{"formula": "rhombohedral KLuTe₂", "sg": "#166", "xc": "DFT-PBEsol", "B_0 [GPa]": 31}
{"formula": "C10H8BCl2N2", "sg": "P-1", "xc": "PET-MAD-S 1.6+D3(BJ) (machine-learned potential)", "B_0 [GPa]": 10}
{"formula": "PbHgS2", "sg": "P3m1", "xc": "DFT (r2SCAN)", "B_0 [GPa]": 49}
{"formula": "Ti5Ni4Pt", "sg": "P4/mmm", "xc": "EAM (force field)", "remark": "doubtful: it relaxed to a cell whose proportions differ from the given one's by over 8%", "B_0 [GPa]": 132}
{"formula": "rhombohedral Li₃SSe₃V", "sg": "#160", "xc": "DFT-PBEsol", "B_0 [GPa]": 11}
{"formula": "orthorhombic RhTa₃", "sg": "#63", "xc": "DFT (r2SCAN)", "B_0 [GPa]": 227}
{"formula": "cubic Ti (titanium)", "sg": "#225", "xc": "rev-vdW-DF2", "B_0 [GPa]": 111, "expt.": "Ti (P63/mmc): bulk modulus 104 GPa (293 K)"}
{"formula": "Cd4SnO5", "sg": "I4", "xc": "MACE-MPA-0 (machine-learned potential)", "B_0 [GPa]": 104}